Computed values

1. α-cristobalite SiO2(101) with 4.9 NH2 per nm², Mo(CO)6 adsorbed, 1.63 nm² cell: transition-state theory on r²SCAN+rVV10 (remark: not checked against measurements; the slab has a lower form; the surface is metastable, as it has a lower form) Arrhenius activation energy of molecular desorption (250 °C) 0.41 eV, log10 of the prefactor of molecular desorption in s⁻¹ (250 °C) 16.7, log10 of the rate constant of molecular desorption in s⁻¹ (150 °C) 11.8, log10 of the rate constant of molecular desorption in s⁻¹ (250 °C) 12.7
2. O-covered TiN(111) (1 ML O in the sites the next N layer would occupy), 1/3 of the O carrying H, reaction O-H* + Ru(PhEt)(Et-chd) → O-Ru(PhEt)(Et-chd·H)* (Ru(PhEt)(Et-chd) = (1-ethyl-1,4-cyclohexadiene)(ethylbenzene)ruthenium), lateral cell area 0.93 nm², under 10 Pa of gas: transition-state theory on rev-vdW-DF2//r²SCAN+rVV10 (remark: this method missed its lab check on sticking probabilities; a higher saddle may lie on the way; crowded by its periodic images; with estimated vibrations) log10 of the rate constant of the reaction from the adsorbed state in s⁻¹ (250 °C) -6.3
3. amorphous HfO2 with 6.7 OH per 100 Å² of surface, HfCl4 adsorbed on a full inhibitor layer of trichloro(propyl)silane (bound by Si(nPr)Cl3 + H* → SiC3H7Cl2* + HCl; 2.5 per nm²), less one molecule per cell,, lateral cell area 1.19 nm², under 10 Pa of gas: transition-state theory on rev-vdW-DF2//r²SCAN+rVV10 (remark: not checked against measurements; one patch of a glass that a learned potential made; with estimated vibrations) log10 of the equilibrium fractional coverage by the intact molecule, ignoring reactions (250 °C) -0.3
4. Ru(0001) surface with a full monolayer of hydrogen adsorbed at fcc sites, reaction Hf(MeCp)2Me(OMe) → Hf(MeCp)2(OMe)* + Me* (Hf(MeCp)2Me(OMe) = methoxo(methyl)bis(methylcyclopentadienyl)hafnium), cell footprint 1.01 nm²: RPBE//r²SCAN+rVV10 (remark: r2SCAN+rVV10 missed its lab check on barriers; from a constrained structure, not a true saddle) transition-state energy (relative to the separated reactants) 2.29 eV
5. half-monolayer Cl adsorbed in the fourfold hollows of Cu(100) (c(2×2) overlayer), HfCl4 adsorbed, cell footprint 1.01 nm²: r²SCAN+rVV10 (remark: not checked against measurements) molecular adsorption energy (negative if bound) -0.45 eV
6. amorphous Al2O3 with 7.2 OH per 100 Å² of surface, MoO2Cl2 adsorbed on a full inhibitor layer of trimethoxy(phenyl)silane (bound by SiPh(OMe)3 + H* → SiC8H11O2* + CH4O; 1.8 per nm²), less one molecule per cell,, cell footprint 1.11 nm²: r²SCAN+rVV10 (remark: not checked against measurements; includes a rearrangement of the surface; one patch of a glass that a learned potential made; the slab has a lower form) molecular adsorption energy (negative if bound) -1.41 eV
7. clean W(110) surface, reaction [C6H5N]H* + Mo(NMe2)4 → [C6H5N]Mo(NMe2)3* + HNMe2 (Mo(NMe2)4 = tetrakis(dimethylamido)molybdenum) at a full inhibitor layer of aniline (bound by aniline → C6H6N* + ½ H2; 2.7 per nm²), cell footprint 1.48 nm²: r²SCAN+rVV10 Bader charge of the reacting H atom at the transition state 0.47 e, Bader charge of the reacting Mo atom at the transition state 1.93 e
8. clean Mo(110) surface, reaction Si(OH)(OtBu)3 → Si(OtBu)3* + OH* (Si(OH)(OtBu)3 = tris(tert-butoxy)(hydroxy)silane) at a full inhibitor layer of (dimethylamino)trimethylsilane (bound by SiMe3(NMe2) → SiC5H14N* + ½ H2; 2.0 per nm²), lateral cell area 1.54 nm², under 10 Pa of gas: transition-state theory on r²SCAN+rVV10 (remark: not checked against measurements; from a constrained structure, not a true saddle; the inhibitors move aside, over an unknown barrier; with estimated vibrations) Arrhenius activation energy of the reaction from the adsorbed state (250 °C) 1.72 eV, log10 of the prefactor of the reaction from the adsorbed state in s⁻¹ (250 °C) 12.2, log10 of the rate constant of the reaction from the adsorbed state in s⁻¹ (250 °C) -4.4, log10 of the reaction probability per collision (250 °C) -17.9
9. bare Rh(111) versus methylated amorphous SiO2 (SiOCH model) with 2.8 Si-CH3 per nm² and 1.4 OH per nm², initial uptake of bis(ethylcyclopentadienyl)ruthenium with no inhibitor, P_prec = 10 Pa: transition-state theory on r²SCAN+rVV10 (no better than guessing on published processes) (remark: this method missed its lab check on sticking probabilities; first steps on ideal surfaces, not a film's selectivity; one patch of a glass that a learned potential made; the slab may have a lower form; this approach missed its lab check on selectivity; uptake on Rh(111) may be too high; uptake on SiOCH may be too high) log10 of the uptake rate on Rh(111) over that on SiOCH (250 °C) 18.6, log10 of the uptake rate on Rh(111) over that on SiOCH (350 °C) 15.6